First-principles data

* Mg2Ir4In2B in I4/mmm: r2SCAN meta-GGA density of states at the Fermi level with spin-orbit coupling 0.24 per eV per atom
* ZrPt4Al3 in R-3m: r2SCAN meta-GGA density of states at the Fermi level with spin-orbit coupling 0.28 per eV per atom, E_coh with spin-orbit coupling 5.68 eV per atom